Calculated properties

Formula & Case & Theory & Remark & ⁶⁹Ga isotropic hyperfine coupling [MHz] & Dipolar hyperfine coupling T(⁶⁹Ga) (A∥ = A_iso + 2T) [MHz] \\
\hline
hexagonal GaN & As_N–Fe_Ga, charge +2, spin 5/2, about Cs symmetry, nucleus: Ga with 3 N at 1.89 to 1.90 Å and 1 As at 2.42 Å, 4.0 Å from the atom with the most spin, mean of 2 alike & DD-PBE0 on HSE06 geometries & a state with opposed spins is lower; not HSE06's ground state; the isotropic part lacks core polarization & -14.9 & 3.63 \\